Computed values

Crystal & Space group & Case & Functional & Remark & Net p spin on the atom (in its PAW sphere) [electrons] \\
\hline
alpha-quartz SiO2 & P3221 & interstitial Cu, charge 0, spin 1/2, about C2 symmetry, nucleus: O with 2 Si at 1.61 to 1.62 Å, 3.01 Å from the atom with the most spin, mean of 2 alike & hybrid DFT (HSE06) & this charge is never the stable one & 0.001 \\
β-Si$_3$N$_4$ & - & C–B complex (C$_\text{Si}$–B$_\text{Si}$), charge +1, spin 1, about Cs symmetry, nucleus: N with 3 Si at 1.73 to 1.75 Å, 2.79 Å from the atom with the most spin, mean of 2 alike & hybrid DFT (HSE06) & - & 0.039 \\
α-Al$_2$O$_3$ & R$\bar{3}$c & vacancy–C complex (V$_\text{O}$–C$_\text{O}$), charge +1, spin 1/2, about C1 symmetry, nucleus: O with 4 Al at 1.86 to 1.99 Å, 2.67 Å from the atom with the most spin & hybrid DFT (HSE06) & - & 0.024 \\
monoclinic HfO$_2$ & P2$_1$/c & Li atom occupying a Hf lattice site (Li$_\text{Hf}$), charge -2, spin 1/2, about C1 symmetry, nucleus: O with 3 Hf at 2.04 to 2.18 Å, 2.73 Å from the atom with the most spin & hybrid DFT (HSE06) & this charge is never the stable one & 0.034 \\
bixbyite In$_2$O$_3$ & - & N–Ge complex (N$_\text{O}$–Ge$_\text{In}$), charge +1, spin 1/2, on the In site with 6 O at a mean 2.18 Å, about C1 symmetry, nucleus: O with 1 Ge at 1.98 Å and 3 In at 2.26 to 2.29 Å, 2.64 Å from the atom with the most spin & hybrid DFT (HSE06) & this charge is never the stable one & 0.061 \\
InGaZnO$_4$ & P2/m & In vacancy (V$_\text{In}$), Ga and Zn ordered in rows, charge -1, spin 1, on the In site with 6 O at a mean 2.19 Å, about C2h symmetry, nucleus: O with 1 Zn at 2.02 Å and 2 In at 2.23 Å, with the most spin, mean of 2 alike & hybrid DFT (HSE06) & this charge is never the stable one & 0.724 \\
zircon (ZrSiO$_4$) & - & Si vacancy (V$_\text{Si}$), charge -1, spin 1/2, about C1 symmetry, nucleus: O with 1 O at 1.31 Å and 2 Zr at 2.20 to 2.32 Å, 1.31 Å from the atom with the most spin & hybrid DFT (HSE06) & the state is in doubt & 0.218 \\
anatase TiO$_2$ & I4$_1$/amd & Fe atom occupying a Ti lattice site (Fe$_\text{Ti}$), charge 0, spin 2, about D2d symmetry, nucleus: O with 2 Ti at 1.91 to 1.95 Å and 1 Fe at 1.96 Å, 1.96 Å from the atom with the most spin, mean of 4 alike & hybrid DFT (HSE06) & - & 0.056 \\
GaN & - & F–F complex (F$_\text{i}$–F$_\text{i}$), charge -1, spin 1/2, about Cs symmetry, nucleus: N with 4 Ga at 1.92 to 1.97 Å, 2.69 Å from the atom with the most spin, mean of 2 alike & hybrid DFT (HSE06) & - & 0.035 \\
ZnO & - & vacancy–Cu complex (V$_\text{Zn}$–Cu$_\text{Zn}$), charge -2, spin 1/2, about Cs symmetry, nucleus: O with 3 Zn at 1.95 to 1.96 Å and 1 Cu at 2.08 Å, 2.08 Å from the atom with the most spin, mean of 2 alike & hybrid DFT (HSE06) & - & 0.032 \\
4H-SiC & - & O–O complex (O$_\text{i}$–O$_\text{C}$), 4H polytype, charge +1, spin 1/2, on the hexagonal site of C, about Cs symmetry, nucleus: O with 3 Si at 1.75 to 1.80 Å, part of the defect, 2.75 Å from the atom with the most spin & hybrid DFT (HSE06) & this charge is never the stable one & 0.029 \\